- GaAs(100)-(2×2), ending in As dimers with one H each, etch step *Ga + *AsH + HF(g) + H2O(g) → *Ga-F + *AsH-H + H2O(g) (HF splitting its H-F bond over Ga and AsH, with H2O as the proton's relay), surface unit cell of 1.28 nm²: r2SCAN+rVV10 length of the newly formed Ga-F bond in the product 2.04 Å, length of the newly formed As-H bond in the product 1.52 Å